Computed values

Compound, Space group, Theory, Difference between the two largest principal indices
NaNbBr2Cl6, P-1, derived from perturbation theory for the dielectric response (r²SCAN), 0.412